DFT results

## α-cristobalite SiO2(101) surface with 4.9 single silanol groups per nm², surface O atom (bonded to H and Si, and to Al of the adsorbate; 0.1 Å below the adsorbate-free surface's top heavy atom) beside the adsorbed product of the step O-AlMe2* + H2O → O-AlMe(OH)* + CH4 (earlier: AlMe3 monomer binds at O-H and loses Me as CH4), adsorbate coverage of 0.61 per nm²
r²SCAN+rVV10 results
remark: the product may have lower forms
O–H bond length: 0.97 Å
O–Si bond length: 1.69 Å
O–Al bond length to the adsorbate: 1.98 Å